According to HSE06-D3(BJ)//r²SCAN+rVV10, the reaction Ge-O-H* + ZrCl4 → Ge-O-ZrCl3* + HCl (next cycle's ligand exchange; following O-H* + GeCl4 → O-GeCl3* + HCl and then O-GeCl3* + H2O → O-GeCl2(OH)* + HCl and then O-GeCl2(OH)* + H2O → O-GeCl(OH)2* + HCl and then O-GeCl(OH)2* + H2O → O-Ge(OH)3* + HCl; the grafted Ge is bonded to one O of the surface) on α-cristobalite SiO2(101) with a single-silanol surface concentration of 4.9 × 10¹⁴ cm⁻² (1.63 nm² cell) (remark: r2SCAN+rVV10 missed its lab check on barriers; a lower path may exist) has an activation barrier (from the adsorbed state) of 1.05 eV, a transition-state energy (relative to the separated reactants) of -0.54 eV, a reverse barrier (from the adsorbed products) of 0.27 eV and an overall barrier (largest rise from any state to a later one, desorption included) of 1.23 eV.